Q: What does DFT (LDA) give for the (001) surface of FeB-type TiSi [Pnma] (7.4 Å film)?
A: The E_vac − EF is 4.30 eV.

Q: What does DFT (LDA) give for the (010) surface plane of orthorhombic WVO₄ (tungsten vanadium oxide) [Cmmm] (6.7 Å thick layer)?
A: The E_vac − EF is 5.99 eV.

Q: What does DFT-PBEsol give for B2 PdAl(110) (4.4 Å thick layer)?
A: The E_vac − EF is 4.89 eV.

Task: estimate the DFT-r2SCAN result for the (112̄0) surface plane of rhombohedral TiMoC₂ (titanium molybdenum carbide) [R3̄m] (9.1 Å thick layer).
Answer: E_vac − EF 3.98 eV